formula & case & theory & remark & result \\
\hline
freestanding anatase (I41/amd) TiO$_2$ (112) slab with 6 cation layers & with 1 NH in place of 1 O per face in a 29 Å² surface unit cell & r²SCAN+rVV10 & not checked against measurements & spacing between cation layers 1 and 2 (counted from the surface, mean of both faces) 2.280 Å; spacing between cation layers 2 and 3 (counted from the surface, mean of both faces) 2.319 Å; spacing between cation layers 3 and 4 (counted from the surface, mean of both faces) 2.316 Å \\
anatase cell of 8 TiO$_2$ units with gallium replacing 2 of the titanium atoms and 2 Li in the interstices & energetically most favorable arrangement found, stress-free cell (P$\bar{1}$), referred to ideal anatase axes with a ≤ b, mechanically clamped single-domain response at 0 K & DFT-PBEsol & the same calculation in r2SCAN+rVV10 missed its lab check & mean static permittivity 59.8; static permittivity along a 101; static permittivity along b 53.0; static permittivity along c 25.3 \\